DFT results

compound & space group & functional & r2SCAN-calculated ε_inf & experiment \\
\hline
scheelite-type BaMoO4 & - & r2SCAN meta-GGA & 3.43 & - \\
Cu2MgSnSe4 & Pmn21 & r2SCAN meta-GGA & 9.81 & - \\
lapieite (CuNiSbS3) & - & r2SCAN meta-GGA & 18.54 & - \\
Al4CO4 & Cmc21 & r2SCAN meta-GGA & 3.14 & - \\
B3 ZnO & - & r2SCAN meta-GGA & 4.51 & ZnO (P63mc): electronic permittivity 3.7 \\
CsYZnTe3 & Cmcm & r2SCAN meta-GGA & 6.07 & - \\
TlAgZn2S4 & I-42m & r2SCAN meta-GGA & 7.52 & - \\
Zn2AlO2N & Cmc21 & r2SCAN meta-GGA & 4.14 & - \\
LiBiSiO4 & Pna21 & r2SCAN meta-GGA & 3.79 & - \\
Ca2HgZnTe4 & I-42m & r2SCAN meta-GGA & 6.40 & - \\
Ba2OTe & P4/nmm & r2SCAN meta-GGA & 4.83 & - \\
SrCu2GeS4 & I-42m & r2SCAN meta-GGA & 6.90 & - \\
AgZn2AlSe4 & I-4 & r2SCAN meta-GGA & 6.35 & - \\
Ca8PbZn7O16 & Cm & r2SCAN meta-GGA & 4.31 & - \\
orthorhombic CaHfO3 & Pnma & r2SCAN meta-GGA & 4.09 & - \\
rhombohedral NdOF & - & r2SCAN meta-GGA & 3.37 & - \\